{"formula": "cobalt monosilicide (CoSi)", "sg": "No. 166", "xc": "PBEsol+DMFT", "computed E_gap [eV]": 0.0}